monoclinic BaLi2GeS3Se (space group No. 8) was studied in WC, where its conduction-band effective mass equals 0.40 mₑ.
Within rev-vdW-DF2, orthorhombic SiBr3At (space group No. 31) is found to have a conduction-band effective mass of 0.62 mₑ.
CO2-III (space group Cmce) (at 6 GPa) was studied in HSE06+D3, where its conduction-band effective mass equals 1.15 mₑ.
Within rVV10, chlorothiazide form I (C7H6ClN3O4S2) (remark: doubtful: the cell isn't fully relaxed) is found to have a conduction-band effective mass of 4.32 mₑ.